Simulation summary

monoclinic Ga4Al2N4SbP in Cm, no. 8, (100) plane strained biaxially by +1.5%; PET-OMat-S (machine-learned potential); cell volume per atom: 15.3 Å³ per atom
trigonal ordered In0.5Ga0.25Al0.25N in P3m1, no. 156; r2SCAN; cell volume per atom: 13.2 Å³ per atom
MoPd8 in I4/mmm; HSE06; cell volume per atom: 14.8 Å³ per atom
orthorhombic ordered Ta0.5Nb0.5Mo4 in Cmmm, no. 65; BEEF-vdW; cell volume per atom: 16.3 Å³ per atom
Pd10ZnHg in C2/m; HSE06; cell volume per atom: 15.2 Å³ per atom
monoclinic ordered GaP0.5As0.5 in P2_1/m, no. 11; PET-OMAD-S (machine-learned potential); cell volume per atom: 21.6 Å³ per atom
tetragonal CGe2Si5 in I-42m, no. 121; HISS; cell volume per atom: 17.4 Å³ per atom
Al2PAs in R3m, +2.25% biaxial strain in the (0001) plane; PBEsol; cell volume per atom: 22.3 Å³ per atom